compound, space group, theory, bulk modulus K [GPa]
Ta4GaSiN2, P-6m2, DFT-PBEsol, 242